First-principles data

amorphous InGaZnO4 of low density (5.53 g/cm³), O atom (bonded to 1 In, 1 Ga and 1 Zn at 1.83 to 2.13 Å), defect-free, quenched sample 5
functional: r²SCAN with semicore states
remark: such values missed their lab check; a learned potential made the glass
C_Q (e²qQ/h) of ¹⁷O: 5.13 MHz